r2SCAN run on Si3Ge (P-4m2) with O on 2.08% of the Si sites (7.5×10²⁰ cm⁻³), ordered alloy, periodic array of neutral dopants, site beside 2 Si and 2 Ge, at the undoped r2SCAN lattice, site symmetry mm2 (remark: not checked against measurements) finished: ⟨dNN⟩ around O = 2.390 Å, min. NN distance of O = 1.693 Å, maximum O–ligand bond length = 3.087 Å, O displacement from the substitutional site = 1.07 Å, mean undoped-host bond length at the substitution site = 2.379 Å, average linear lattice expansion if the cell were free to relax = -0.271 %